Within ωB97X-D3(BJ), the gas-phase ligand-exchange TS for NbI₅ + TiCl₄ → NbClI₄ + TiCl₃I (step 2 of the 2-step path with 2S+1 = 1) is found to have a Ti–I distance (bond formed in the reaction) of 2.71 Å and a MBO of the Ti–I bond that forms in the reaction of 0.78.